Computed values

tetragonal Co2PdNi (100) [No. 119], 3.6 Å thin film; HSE06; computed bandgap energy 0.0 eV
orthorhombic Pb2SiO4 [No. 62]; HSE06; computed bandgap energy 4.3 eV
Co3PtPd2 [C2/m], (100) surface, 10.9 Å film; PBEsol+DMFT; computed bandgap energy 0.0 eV
inverse trirutile WV2O6 (100), 7.0 Å thin film; HSE06 (remark: doubtful: the run may have ended in a false, metastable or unconverged electronic or spin state); computed bandgap energy 0.3 eV